{"formula": "MnSiTeO6", "sg": "No. 163", "xc": "r²SCAN+U+rVV10", "calculated density [g/cm^3]": 5.30, "decomposition energy (negative if stable) [meV atom⁻¹]": 42}
{"formula": "In2SiF6", "sg": "No. 225", "xc": "DFT-r2SCAN", "atomic volume [Å^3/atom]": 16.7}